When orthorhombic zirconium tin selenide (ZrSn$_2$Se$_4$) [Pbam, #55] is calculated with hybrid DFT (HSE06), the computed smallest direct gap is 1.05 eV.
When monoclinic strontium calcium oxide (SrCa$_5$O$_6$) [C2/m, #12] is calculated with DFT (r2SCAN), the mass per unit volume is 3.71 g/cm^3, the formation energy ΔE$_{cp}$ relative to the most competing phases is 19 meV/atom and the energy of cohesion is 5.59 eV/atom.
When rhombohedral Th$_2$SI$_2$ [R-3m, #166] is calculated with optB88-vdW, the formation energy from the elements is -1.46 eV/atom.
When orthorhombic silver aluminum telluride (AgAlTe$_2$) [Ibam, #72] is calculated with r2SCAN+rVV10, the mass per unit volume is 5.59 g/cm^3, the formation energy ΔE$_{cp}$ relative to the most competing phases is 43 meV/atom and the energy of cohesion is 3.34 eV/atom.
When a (100)-oriented surface of tetragonal tricadmium silicate (Cd$_3$SiO$_5$) [P4/nmm, #129] is calculated with DFT (r2SCAN), the surface energy γ is 1.05 J/m^2.
We ran r2SCAN, harmonic on Sc3ZnO [Pm-3m] and found that its min ω$_{opt}$(Γ) (r2SCAN, < 0 if imaginary) is 144 cm^-1, its r2SCAN maximum zone-center phonon frequency without the nonanalytic correction is 506 cm^-1, its r2SCAN minimum phonon frequency ω$_{min}$ over cell-doubling modes (< 0 if imaginary) is 32 cm^-1, its phonon ω$_{min}$ (r2SCAN, negative if imaginary, else 0) is 0 cm^-1, its highest r2SCAN phonon frequency is 506 cm^-1 and its avg. phonon freq. (DFT, r2SCAN) is 242 cm^-1.
When Li2HgGeO4 [Pmn21, No. 31] (pair: Hg Li) is calculated with PET-MAD, in a cluster expansion on structures that the potential relaxed and DFT didn't, the order–disorder transition temperature from an MLIP-based cluster expansion is 1750 K, the anti-site defect concentration at T = 1000 K (MLIP-trained CE) is 1.8 % and the chemical ordering energy from a cluster expansion fitted to a machine-learning potential is 38 meV/atom.
When chalcopyrite GaAlAs$_2$ [I-42d, #122] is calculated with r2SCAN+rVV10, for one domain at 0 K, the absolute c-axis piezoelectric strain coefficient d$_{33}$ is 0.0 pC/N.
When tetragonal rubidium titanium vanadium oxide (Rb$_2$TiV$_2$O$_8$) [P4bm, #100] (gap: own, wavelength: 2000, pitch: 900, height: 1000) is calculated with r2SCAN, with independent particles, the film n at 2000 nm is 1.95 and the imaginary refractive index k of the film at 2000 nm is 0.00.
We ran HSE06 with spin-orbit coupling where it matters, averaged at 300 K, over all directions on orthorhombic GaOF [Pmn2$_1$, #31] and found that its average hole effective mass (HSE06) is 1.64 m₀.
We ran G0W0@r2SCAN (with r2SCAN's spin-orbit coupling added) on orthorhombic ZnGeAsP [I2$_1$2$_1$2$_1$, #24] and found that its computed smallest direct gap from G0W0 with spin-orbit coupling is 1.63 eV and its lowest direct bandgap relative to the fundamental bandgap (one-shot GW with spin-orbit interaction) is 0.00 eV.
When orthorhombic Cu$_2$HgSiS$_4$ [Pmn2$_1$, #31] is calculated with hybrid DFT (HSE06), the net spin moment is 0.00 μB per atom.